Computed values

crystal & symmetry & system & theory & remark & result \\
\hline
LaGa6 & P4/nbm & r2SCAN structure & r²SCAN + Boltzmann transport with a constant relaxation time & this method missed its lab check on Hall coefficients for a constant mean free path; so anisotropic that a polycrystal's value can lie far from the mean & ordinary RH (B ∥ a, B → 0, 295 K) -12.0 ×10⁻¹⁰ m³/C; initial slope dρ_H/dB of the ordinary Hall resistivity at 295 K for B ∥ c (negative if electron-like) -3.14 ×10⁻¹⁰ m³/C; ordinary RH at 295 K (low-field limit, directional average, negative if electron-like) -9.03 ×10⁻¹⁰ m³/C \\
the reaction SiFI2* → SiI2* + F* on Si-terminated hexagonal MoSi2(10-11) & - & - & rev-vdW-DF2 & this method missed its lab check; an adsorbate has partly split & transition-state energy relative to the adsorbed reactant 0.68 eV \\
a shorted capacitor of tetragonal (P4mm) BaTiO3 (001) between Co-ended CoAl(001) electrodes & - & 17 cation planes thick, ending in BaO, CsCl-type CoAl strained to fit the film, abrupt single-domain model & LDA on r²SCAN+rVV10 geometries & not checked against measurements; sensitive to spin; carriers spilled into the film in r2SCAN+rVV10, so barriers and fields reflect a pinned band edge, not the interface & out-of-plane electric field in the film (negative when opposite to the polarization) -1.8 MV/cm \\
heavily doped InAs (F-43m) with 3.7% substitution of In by Mg ([Mg] = 6.6×10²⁰ cm⁻³) & - & periodic doping, neutral charge state, lattice vectors held at pristine r2SCAN+rVV10 values, SOC off & LAK on r²SCAN geometries & not checked against measurements & v_doped/v_undoped (band velocity at the Fermi surface, supercell folding corrected) 0.96; unfolded spectral weight at the Fermi level 99 %; Mg character of the band at the Fermi surface 0.4 %; projected weight of the undoped band on the atom to be replaced, at the Fermi surface 1.0 % \\